First-principles data

Calculations on ordered W0.5Mo0.5Se1.25Te0.75 (space group P3m1, No. 156) (shear strain of +2.4% between the [11-20] and [1-100] directions) with PBE+D3(BJ) (remark: doubtful: the gap is so narrow that the bands may be inverted) yield a hole effective mass (harmonic mean over directions) of 1.173 mₑ.
With DFT (PBEsol), we obtain for NaVO2 (space group C2/m, No. 12) (biaxial ε∥ = +1.6%, (100) plane) a largest Na–ligand distance in the first coordination shell of 2.362 Å and a perpendicular strain ε⊥ along the (100) normal of -1.248 %.
Calculations on Co3Ni4Cu (space group P3m1, No. 156) (biaxial ε∥ = -1%, (10-10) plane) with DFT (PBEsol) yield an electronic DOS in a window of about ±0.2 eV centered on the Fermi energy of 1.119 states/eV per atom, a spin polarisation in the vicinity of the Fermi level of -71.18 %, a largest atomic spin magnetic moment of 1.673 μ_B, a ΔE vs. the undeformed cell of 2.725 meV atom⁻¹ and a mean in-plane stress (negative in compression) of -4.170 GPa.
With DFT (PBEsol), we obtain for cinnabar HgTe (biaxial ε∥ = -2%, (0001) plane) a ΔE vs. the undeformed cell of 3.254 meV atom⁻¹ and a mean in-plane stress (negative in compression) of -0.936 GPa.
Calculations on Y6GaAlC2 (space group P4/mmm) with PET-OMat-S (machine-learned potential) (remark: without LO-TO splitting) yield a highest optical phonon frequency at Γ of 505 1/cm.
With DFT (PBE), we obtain for ordered SbGa0.5Al0.5N2 (space group P3m1, No. 156) an electronic DOS in a window of about ±0.4 eV centered on the Fermi energy of 0.217 states/eV per atom.
Calculations on GaAlBAs3 (space group P3m1) (+1.6% biaxial strain in the (0001) plane) with SevenNet-0 (machine-learned potential) yield a V/N of 20.5 Å^3/atom.
With DFT (PBEsol), we obtain for Nb4WC5 (space group R-3m, No. 166) a formation enthalpy of -0.48 eV per atom.